Calculated properties

r²SCAN with HSE06 band edges gives the point defect Sc_Ta in wolframite-type ScTaO₄ (space group No. 13) (remark: further charges may be stable) a zero phonon line (electron capture at charge -1) of 4.28 eV, a relaxation energy (electron capture at charge -1) of 1.17 eV, a mean phonon energy (electron capture at charge -1) of 58 meV, a lower bound on the Huang Rhys factor (electron capture at charge -1) of 20.3, a classical barrier to nonradiative capture (electron capture at charge -1) of 2.06 eV and an emission peak if radiative (electron capture at charge -1) of 3.11 eV.

r²SCAN+rVV10 with HSE06 band edges gives O on Sb's site in Ga4AlSb5 (space group R3m) (site 3a at 0 0 0.85) a zero phonon line (electron capture at charge +1) of 0.59 eV, a relaxation energy (electron capture at charge +1) of 0.16 eV, a mean phonon energy (electron capture at charge +1) of 13 meV, a lower bound on the Huang Rhys factor (electron capture at charge +1) of 12.3, a classical barrier to nonradiative capture (electron capture at charge +1) of 0.28 eV and an emission peak if radiative (electron capture at charge +1) of 0.43 eV.